c-Si (Fd-3m) containing 1.5×10²¹ As atoms per cm³ on lattice sites (3.12 at.%), non-SOC calculation, ordered array of neutral impurities, host at its undoped r2SCAN lattice constants / TASK on r²SCAN geometries (remark: not checked against measurements) / Fermi level above the conduction band edge 0.369 eV
C2/m β-Ga2O3 with 1.67% F substitution on the O sublattice (9.5×10²⁰ dopants/cm³), periodic neutral impurity centers of C_s symmetry, first shell of 3 Ga with 1 in tetrahedral coordination, pristine r2SCAN lattice vectors, non-SOC calculation / DFT-r2SCAN (remark: not checked against measurements; another form is close in energy, and other methods may prefer it) / Fermi level above the conduction band edge 1.036 eV
C2/m β-Ga2O3 with 1.67% Si substitution on the Ga sublattice (6.3×10²⁰ dopants/cm³), periodic supercell, dopant charge state q = 0, site next to 4 O, undoped r2SCAN cell parameters, SOC not included / DFT-r2SCAN (remark: not checked against measurements) / Fermi level above the conduction band edge 0.833 eV
c-Si (Fd-3m) at a substitutional As doping level of 3.9×10²⁰ cm⁻³ (atomic fraction 0.781%), non-SOC calculation, ordered array of neutral impurities, host at its undoped r2SCAN lattice constants / TASK on r²SCAN geometries (remark: not checked against measurements) / Fermi level above the conduction band edge (undoped host with as many electrons in jellium) 0.169 eV
Ti-doped β-Ga2O3 (C2/m, 4.17% of Ga sites substituted, 1.6×10²¹ cm⁻³), r2SCAN cell dimensions of the dopant-free crystal, periodic neutral dopants on 6-coordinate sites with O ligands, local point group m, spin-orbit effects excluded / LAK on r²SCAN geometries (remark: not checked against measurements; the band is ill-defined, so it's taken as rigid; dopant states pin the Fermi level, so the carrier count is an estimate) / Fermi level above the conduction band edge 0.131 eV
SnO2 (P42/mnm) with F on 1.56% of the O sites (8.6×10²⁰ cm⁻³), periodic array of neutral dopants, at the undoped r2SCAN lattice, no spin-orbit coupling / DFT-r2SCAN (remark: not checked against measurements) / Fermi level above the conduction band edge (undoped host with as many electrons in rigid bands) 1.115 eV / density of states at the Fermi level (undoped host with as many electrons in rigid bands) 1.5e+21 per eV per cm³
heavily S-doped GaN (P6₃mc) at a doping level of 6.1×10²⁰ cm⁻³ (1.39% of N replaced), non-SOC calculation, ordered array of neutral impurities, host at its undoped r2SCAN lattice constants / LAK on r²SCAN geometries (remark: not checked against measurements) / Fermi level above the conduction band edge 0.921 eV
SiGe (F-43m) with Sb on 3.12% of the Ge sites (7.3×10²⁰ cm⁻³), ordered alloy, periodic array of neutral dopants, at the undoped r2SCAN lattice, no spin-orbit coupling / LAK on r²SCAN geometries (remark: not checked against measurements) / Fermi level above the conduction band edge 0.220 eV
Zn-site-doped ZnO (P63mc, [B]/([B]+[Zn]) = 6.25%, N_B = 2.6×10²¹ cm⁻³), without spin-orbit coupling, periodic arrangement of neutral dopant atoms, undoped bulk r2SCAN cell dimensions / DFT-r2SCAN (remark: not checked against measurements; the Fermi level is uncertain) / Fermi level above the conduction band edge 1.582 eV
heavily doped SiGe (F-43m) with 0.926% substitution of Ge by Bi ([Bi] = 2.2×10²⁰ cm⁻³), atomically ordered alloy, neutral dopants on a regular lattice, r2SCAN cell of the dopant-free crystal, SOC off / DFT-r2SCAN (remark: not checked against measurements) / Fermi level above the conduction band edge (undoped host with as many electrons in jellium) 0.105 eV
Cl-doped 2H-MoSe2 (P63/mmc, 6.25% of Se sites substituted, 2.0×10²¹ cm⁻³), layered bulk, periodic dopants (q = 0), undoped r2SCAN+rVV10 cell, w/o SOC / r²SCAN on r²SCAN+rVV10 geometries (remark: not checked against measurements; the sampled k-points may miss some valleys) / Fermi level above the conduction band edge (undoped host with as many electrons in jellium) 0.240 eV
InGaZnO4 (R3m) with Al on 25% of the Zn sites (3.1×10²¹ cm⁻³), crystal with Ga and Zn in separate layers, periodic array of neutral dopants, at the undoped r2SCAN lattice, no spin-orbit coupling / TASK on r²SCAN geometries (remark: not checked against measurements) / Fermi level above the conduction band edge (undoped host with as many electrons in rigid bands) 1.899 eV / density of states at the Fermi level (undoped host with as many electrons in rigid bands) 3.3e+21 per eV per cm³